Simulation summary

Q: What does a study of an altermagnet's splitting in HSE06 (with r2SCAN+U's k-mesh correction) give for orthorhombic strontium cobalt oxide (Sr2Co2O5) (space group Pnma) (remark: from a coarse k-mesh)?
A: The mean altermagnetic splitting in HSE06 is 0.015 eV.

Task: estimate the a test of r2SCAN+rVV10's magnetic order (no splitting calculated) result for orthorhombic barium ruthenium oxide (BaRu2O6) (space group F222).
Answer: mean altermagnetic splitting in HSE06 0.000 eV

Q: What does a study of an altermagnet's splitting in HSE06 (with r2SCAN+U's k-mesh correction) give for rutile-type ferrous fluoride?
A: The mean altermagnetic splitting in HSE06 is 0.011 eV.

Q: What does a study of an altermagnet's splitting in HSE06 (with r2SCAN+U's k-mesh correction) give for BaNiSiO4 (space group Pna21) (remark: from a coarse k-mesh)?
A: The mean altermagnetic splitting in HSE06 is 0.016 eV.

Task: estimate the a study of an altermagnet's splitting in HSE06 (with r2SCAN+U's k-mesh correction) result for brownmillerite dicalcium ferrite (remark: from a coarse k-mesh).
Answer: mean altermagnetic splitting in HSE06 0.009 eV

Q: What does a test of r2SCAN's magnetic order (no splitting calculated) give for monoclinic KVP2S7 (space group C2)?
A: The mean altermagnetic splitting in HSE06 is 0.000 eV.

Q: What does a test of r2SCAN's magnetic order (no splitting calculated) give for trigonal cesium iron copper hydride (Cs2FeCuH6) (space group P-3m1)?
A: The mean altermagnetic splitting in HSE06 is 0.000 eV.

Q: What does a test of r2SCAN+U's magnetic order (no splitting calculated) give for Li2FeSiO4 (space group Pmn21)?
A: The mean altermagnetic splitting in HSE06 is 0.000 eV.

Task: estimate the a study of an altermagnet's splitting in HSE06 (with r2SCAN+U's k-mesh correction) result for BiFeO4 (space group I41md) (remark: from a coarse k-mesh).
Answer: mean altermagnetic splitting in HSE06 0.122 eV

Task: estimate the a test of r2SCAN's magnetic order (no splitting calculated) result for orthorhombic Li2CoOSe (space group Pmma).
Answer: mean altermagnetic splitting in HSE06 0.000 eV

Task: estimate the a study of an altermagnet's splitting in HSE06 (with r2SCAN+U's k-mesh correction) result for MnSnO3 (space group R3c).
Answer: mean altermagnetic splitting in HSE06 0.033 eV

Q: What does a study of an altermagnet's splitting in HSE06 (with r2SCAN+rVV10's k-mesh correction) give for monoclinic vanadium technetium iodide (VTcI6) (space group Cc) (remark: from a coarse k-mesh)?
A: The mean altermagnetic splitting in HSE06 is 0.091 eV.

Task: estimate the a test of r2SCAN+U's magnetic order (no splitting calculated) result for LuVO3 perovskite.
Answer: mean altermagnetic splitting in HSE06 0.000 eV

Q: What does a study of an altermagnet's splitting in HSE06 (with r2SCAN's k-mesh correction) give for monoclinic copper nickel fluoride (CuNiF4) (space group P21/c)?
A: The mean altermagnetic splitting in HSE06 is 0.027 eV.

Task: estimate the a test of r2SCAN's magnetic order (no splitting calculated) result for tetragonal sodium iridium oxide (Na4IrO4) (space group I4/m).
Answer: mean altermagnetic splitting in HSE06 0.000 eV

Q: What does a test of r2SCAN+U's magnetic order (no splitting calculated) give for monoclinic MnFeO(PO4) (space group C2/c)?
A: The mean altermagnetic splitting in HSE06 is 0.000 eV.

Task: estimate the a study of an altermagnet's splitting in HSE06 (with r2SCAN+U's k-mesh correction) result for monoclinic aluminum chromium oxide (AlCr3O6) (space group P2).
Answer: mean altermagnetic splitting in HSE06 0.027 eV

Q: What does a test of r2SCAN's magnetic order (no splitting calculated) give for hexagonal potassium niobium hydride (K2NbH6) (space group P-62m)?
A: The mean altermagnetic splitting in HSE06 is 0.000 eV.

Task: estimate the a study of an altermagnet's splitting in HSE06 (with r2SCAN's k-mesh correction) result for BaNiO2 (space group Fdd2) (remark: from a coarse k-mesh).
Answer: mean altermagnetic splitting in HSE06 0.073 eV

Q: What does a test of r2SCAN's magnetic order (no splitting calculated) give for monoclinic strontium calcium ruthenium oxide (Sr2CaRuO6) (space group P21/c)?
A: The mean altermagnetic splitting in HSE06 is 0.000 eV.

Q: What does a study of an altermagnet's splitting in HSE06 (with r2SCAN+U's k-mesh correction) give for monoclinic CoFeO(PO4) (space group C2/c) (remark: from a coarse k-mesh)?
A: The mean altermagnetic splitting in HSE06 is 0.096 eV.

Task: estimate the a test of r2SCAN+rVV10's magnetic order (no splitting calculated) result for orthorhombic Cs2IrOCl5 (space group Cmcm).
Answer: mean altermagnetic splitting in HSE06 0.000 eV

Q: What does a test of r2SCAN's magnetic order (no splitting calculated) give for monoclinic lithium lanthanum rhenium oxide (LiLa2ReO6) (space group P21/c)?
A: The mean altermagnetic splitting in HSE06 is 0.000 eV.

Q: What does a test of r2SCAN+U's magnetic order (no splitting calculated) give for monoclinic ferrous oxide (space group P21/c)?
A: The mean altermagnetic splitting in HSE06 is 0.000 eV.

Task: estimate the a study of an altermagnet's splitting in HSE06 (with r2SCAN+U's k-mesh correction) result for CuCrVO5 (space group C2/c) (remark: from a coarse k-mesh).
Answer: mean altermagnetic splitting in HSE06 0.085 eV

Q: What does a test of r2SCAN+U+rVV10's magnetic order (no splitting calculated) give for orthorhombic magnesium iron bromide (MgFe2Br6) (space group Pnnm)?
A: The mean altermagnetic splitting in HSE06 is 0.000 eV.

Q: What does a test of r2SCAN+U's magnetic order (no splitting calculated) give for monoclinic calcium chromium vanadium oxide (Ca2CrVO6) (space group P21)?
A: The mean altermagnetic splitting in HSE06 is 0.000 eV.

Task: estimate the a study of an altermagnet's splitting in HSE06 (with r2SCAN's k-mesh correction) result for monoclinic Co2Ga2Se2S3 (space group C2).
Answer: mean altermagnetic splitting in HSE06 0.068 eV

Q: What does a study of an altermagnet's splitting in HSE06 (with r2SCAN's k-mesh correction) give for monoclinic Mn2(CO3)F2 (space group C2)?
A: The mean altermagnetic splitting in HSE06 is 0.055 eV.

Q: What does a test of r2SCAN+U's magnetic order (no splitting calculated) give for DyNiO3 (space group P21/c)?
A: The mean altermagnetic splitting in HSE06 is 0.000 eV.

Q: What does a study of an altermagnet's splitting in HSE06 (with r2SCAN's k-mesh correction) give for orthorhombic MnBrCl (space group Pmn21) (remark: from a coarse k-mesh)?
A: The mean altermagnetic splitting in HSE06 is 0.073 eV.

Task: estimate the a test of r2SCAN's magnetic order (no splitting calculated) result for monoclinic rubidium manganese oxide (Rb2Mn3O4) (space group C2/c).
Answer: mean altermagnetic splitting in HSE06 0.000 eV